Simulation summary

DFT-PBEsol gives Al3CuGe2La3 (P-62m) an elastic modulus C33 of 141.9 GPa, an elastic modulus C44 of 73.53 GPa, a Poisson's ratio νH in the Hill approximation of 0.282, a polycrystalline longitudinal elastic wave velocity vl of 4.614 km s⁻¹, an aggregate shear-wave velocity VS of 2.542 km s⁻¹ and a Debye characteristic temperature from elastic data of 301.6 K.
PET-OMAD-S+D3(BJ) (machine-learned potential) predicts that AgBi2K2Rb3 (R-3m) has an average volume per atom of 36.6 Å^3/atom.
hybrid DFT (HSE06) predicts that Sc2InGaN4 (P4mm) has an average volume per atom of 11.3 Å^3/atom.
hybrid DFT (HSE06) gives AgGaPd (P-6m2) (lattice fixed to that of MgPdGa) (remark: without LO-TO splitting) a highest Γ-point phonon frequency of 192 cm-1.
DFT (LDA) predicts that O7P2Sr2 (C2/m) has an electron effective mass of 0.50 m₀.
MACE-MPA-0 (machine-learned potential) predicts that Mo3N4Ti (P-3m1) has a G_VRH of 180.8 GPa, an E_VRH of 470.6 GPa, an elastic modulus C11 of 618.8 GPa, an elastic modulus C12 of 270.2 GPa, an elastic modulus C13 of 249.3 GPa and an elastic modulus C33 of 795.3 GPa.
r²SCAN+SOC gives ordered Sn0.5Ge0.5 (P-3m1) a density of states within about 0.2 eV of the Fermi energy of 0.185 states/eV per atom and a Fermi-surface average of vF of 4.302 10⁵ m/s.
optB86b-vdW predicts that Ru3Ta4 (P6/mmm) has a density of states within about 0.2 eV of the Fermi energy of 1.502 states/eV per atom.